Calculated properties

When a Ti atom (bonded to 1 C at 1.99 Å and 5 N at 2.09 to 2.32 Å; bonded to the added C; 2.0 Å into the electrode from the electrode's outer plane) at interstitial C (in the electrode's outer plane) in a stack of metal-insulator-metal stack (amorphous HfO2, TiN(001) electrodes, O excess of 5.2 atoms/nm²) is calculated with LAK ΔSCF on r2SCAN geometries (remark: atoms' shifts narrowly missed their lab check; one small model of the interface; the stack has a lower, rebuilt form; includes a wider rearrangement of the stack; atoms move off their sites), the XPS binding-energy shift of Ti 2p from the same atom's defect-free value is -0.15 eV.
We ran PBEsol ΔSCF on r2SCAN geometries on the C–Ti complex (C_N–Ti_Si) in β-silicon nitride (charge -1, on the N site with 3 Si at 1.73 to 1.74 Å, atom: Ti with 1 C at 1.86 Å and 3 N at 1.91 Å, part of the defect) (remark: such values missed their lab check, which had only other elements) and found that its Ti 2p core-level binding energy shift relative to substitutional Ti on the Si site in charge state 0 is -1.63 eV.
We ran PBEsol ΔSCF on r2SCAN geometries on a Ti atom (bonded to 5 N at 2.00 to 2.14 Å and 1 H at 2.22 Å; bonded to the added H; in the electrode's outer plane against the amorphous HfO2) at H on O's site (2.1 Å into the amorphous HfO2 from the electrode's outer plane) in a stack of a-HfO2 and a-SiO2 between two TiN(001) electrodes (+1.7 O/nm²) (remark: atoms' shifts narrowly missed their lab check; one small model of the interface) and found that its XPS binding-energy shift of Ti 2p from the same atom's defect-free value is -0.28 eV, its Ti 2p core-level shift in the initial-state approximation, with respect to the same atom in the absence of the defect is -0.28 eV and its final-state contribution to the Ti 2p core-level shift relative to the same atom without the defect is 0.00 eV.
We ran PBEsol ΔSCF on r2SCAN geometries on a Ti atom (bonded to 3 N at 1.99 to 2.09 Å, 2 O at 2.15 Å and 1 F at 2.42 Å; bonded to the added F; in the electrode's outer plane that the polarization points away from) at F on O's site (1.3 Å outside the electrode's outer plane that the polarization points away from) in a stack of o-phase Hf0.5Zr0.5O2 MIM stack (TiN(111) electrodes, O excess of 5.6 atoms nm⁻²) (remark: atoms' shifts narrowly missed their lab check; one small model of the interface; the oxide has a head-to-head domain wall) and found that its XPS binding-energy shift of Ti 2p from the same atom's defect-free value is -0.21 eV, its Ti 2p core-level shift in the initial-state approximation, with respect to the same atom in the absence of the defect is -0.26 eV and its final-state contribution to the Ti 2p core-level shift relative to the same atom without the defect is 0.05 eV.
We ran HSE06 ΔSCF on r2SCAN geometries on a Zr dopant on a Ti site (Zr_Ti) in rutile titania (charge 0, atom: Ti with 6 O at 1.92 to 1.99 Å, 3.0 Å from the defect) (remark: such values missed their lab check, which had only other elements) and found that its Ti 2p core-level shift relative to the perfect crystal is -0.10 eV.
We ran r2SCAN ΔSCF on a Ti atom (bonded to 2 O at 1.87 to 2.19 Å and 4 N at 2.05 to 2.21 Å; bonded to the added O; in the electrode's outer plane) at O on N's site (in the electrode's outer plane) in a stack of metal-insulator-metal stack (amorphous Al2O3, TiN(001) electrodes, O excess of 5.2 atoms/nm²) (remark: atoms' shifts narrowly missed their lab check; one small model of the interface; the stack has a lower, rebuilt form) and found that its XPS binding-energy shift of Ti 2p from the same atom's defect-free value is 0.01 eV.
We ran r2SCAN ΔSCF on a Zn dopant on a Ti site (Zn_Ti) in tetragonal strontium titanium oxide [I4/mcm] (charge -2, atom: Ti with 6 O at 1.83 to 2.03 Å, 3.9 Å from the defect) (remark: such values missed their lab check, which had only other elements) and found that its Ti 2p core-level shift relative to the perfect crystal is -0.22 eV, its initial-state component of the titanium 2p XPS chemical shift, referenced to the defect-free host is -0.30 eV and its final-state relaxation contribution to the Ti 2p BE shift from the perfect-lattice value is 0.08 eV.
When a Ti atom (bonded to 3 O at 1.92 to 2.08 Å and 4 N at 2.24 to 2.37 Å; bonded to the added O; 0.6 Å outside the electrode's outer plane) at interstitial O (1.7 Å into the amorphous ZrO2 from the electrode's outer plane) in a stack of metal-insulator-metal stack (amorphous ZrO2, TiN(001) electrodes, O excess of 5.2 atoms/nm²) is calculated with PBEsol ΔSCF on r2SCAN geometries (remark: atoms' shifts narrowly missed their lab check; one small model of the interface; includes a wider rearrangement of the stack; atoms move off their sites), the XPS binding-energy shift of Ti 2p from the same atom's defect-free value is 0.25 eV, the Ti 2p core-level shift in the initial-state approximation, with respect to the same atom in the absence of the defect is 0.30 eV and the final-state contribution to the Ti 2p core-level shift relative to the same atom without the defect is -0.05 eV.
When Ti on Hf's site next to interstitial O in monoclinic HfO2 [P21/c] (charge -2, on the O site with 3 Hf at 2.04 to 2.14 Å, atom: Ti with 7 O at 1.88 to 2.41 Å, part of the defect) is calculated with r2SCAN ΔSCF (remark: such values missed their lab check, which had only other elements; less sure, as charge may have moved towards the hole), the Ti 2p core-level binding energy shift relative to substitutional Ti on the Hf site in charge state 0 is -0.48 eV and the final-state screening term in ΔEB(Ti 2p) relative to Ti_Hf(q = 0) is 0.03 eV.
When a Ti atom (bonded to 1 O at 2.32 Å, 3 Al at 2.73 to 3.07 Å and 4 Ti at 2.89 to 3.00 Å; 2.3 Å from the defect's centre; 0.3 Å outside the electrode's outer plane) at a C vacancy (2.0 Å into the electrode from the electrode's outer plane) in a stack of Ti3AlC(001)/m-HfO2(001)/Ti3AlC(001) stack is calculated with r2SCAN ΔSCF (remark: atoms' shifts narrowly missed their lab check; one small model of the interface; the stack's own moments are left out), the XPS binding-energy shift of Ti 2p from the same atom's defect-free value is -0.08 eV.